DFT results

| Crystal | Symmetry | Case | Theory | Workfunction [eV] |
|---|---|---|---|---|
| BIrPd | Fdd2, #43 | (210) face, Ir₂B₂ termination above Pd | r²SCAN | 5.15 |
| Ge₆Mn₆Sc | P6/mmm, #191 | (0001) face, half a plane of Ge termination above Ge | r²SCAN | 5.02 |
| AgCa₂Si₃ | Fmmm, #69 | (010) face, half a plane of Ca termination above AgSi₃ | r²SCAN | 2.01 |
| Ge₃NiSr | I4mm, #107 | (101) face, Sr termination above Ge and Ni | r²SCAN | 1.91 |
| CeMgPt | P6̄2m, #189 | (101̄1) face, half a plane of Ce termination above Mg | r²SCAN | 2.88 |
| Mn₅Sn₇ | I4mm, #107 | (101) face, half a plane of Sn termination above Mn | r²SCAN | 4.38 |
| CoCr₃ | Pm3̄n, #223 | (111) face, 3 Cr termination above Co | r²SCAN | 3.90 |
| CaCu₄Si₄Y | P4/mmm, #123 | (001) face, Ca termination above Si | r²SCAN | 2.56 |
| Heusler MnNi₂Sn | Fm3̄m, #225 | (100) face, MnSn termination above 2 Ni | r²SCAN | 4.17 |
| L21 FeRu₂Sn | - | (111) face, half a plane of Fe termination above Ru | r²SCAN | 4.13 |
| Ag₃Ga₄InLa₂ | P4̄m2, #115 | (112) face, Ag termination above Ga | r²SCAN | 3.81 |
| LaRu3Si2 | P6/mmm | (0001) surface, ending in LaSi2 over 3 Ru | r²SCAN | 3.75 |
| CN₂O₃Ti₆ | C2/m, #12 | (001) face, Ti termination above O, Ti and C | r²SCAN | 3.62 |
| LiDySn | P63mc | (10-11) surface, ending in Li over 2 Sn and LiDy4 | r²SCAN | 3.57 |
| PtSnTe | Pca2₁, #29 | (001) face, Te termination above Pt | r²SCAN | 5.11 |
| Ga₃Ge₂IrSc₃ | P6̄2m, #189 | (0001) face, Sc₃Ir termination above Ga₃Ge₂ | r²SCAN | 4.04 |